Calculated properties

Within r²SCAN, AgRhSe2 [R-3m] (remark: doubtful) is found to have a lattice constant c of 19.90 Å.